Simulation summary

| formula | case | theory | Cd–Te distance to the leaving group [angstrom] | magnitude of the imaginary frequency ν‡ [cm⁻¹] |
|---|---|---|---|---|
| fourth transition state in the aqueous oxidation of the Cd-Te bond of Cd(OH)(H2O)2-TeH (a cluster model of CdTe) by H2O2 | 3 further explicit waters, etchant at 1 mol/L, multistep oxidation; at this point: Te-O forms and 2 H transfers | B3LYP-D4/C-PCM | 2.825 | 613 |